r²SCAN predicts that interstitial H in amorphous In-Sn oxide (In:Sn = 5:1) (charge -1, with H bonded to In at 1.87 Å, In at 1.89 Å, and 2.69 Å from the nearest O) (remark: a learned potential made the glass; this method's wavenumbers just missed their lab check) has an ω_max of H (harmonic) of 1606 cm-1 and a Bader charge of the hydrogen atom of -0.44 e.